A Ta-on-Hf substitution in baddeleyite-type hafnium oxide (charge state +1, free-carrier scattering neglected, defect concentration 1 × 10²⁰ cm⁻³, directionally averaged) was studied in r2SCAN + T-matrix and Boltzmann transport (remark: this method missed its lab check on dopants that give free carriers; the change in the bonds probably reaches beyond the atoms calculated; the host's anharmonic force constants fit less well than usual), where its κ_L (300 K, defect mass perturbation only) equals 13.0 W/m-K. An O atom (neighbours Ga at 1.82 Å (which has 4 O), In at 2.08 Å (5 O), In at 2.18 Å (6 O)) in amorphous mixed oxide of indium, gallium and zinc in the atomic proportions 5:1:3 (sample 3, generated by quenching, no defect introduced) was studied in r2SCAN (remark: not checked against measurements; a learned potential made the glass), where its ΔE_B(O 1s, initial state) with respect to the pristine-film O average equals -0.12 eV.